First-principles data

HSE06 ΔSCF on r²SCAN geometries gives the N_O-Hᵢ associate in monoclinic ZrO₂ (charge +2, on the O site with 3 Zr at 2.05 to 2.16 Å, atom: Zr with 6 O at 2.10 to 2.23 Å and 1 N at 2.30 Å, 2.3 Å from the defect) (remark: such values missed their lab check, which had only other elements) a Zr 3d binding energy shift with respect to the pristine bulk of 0.30 eV.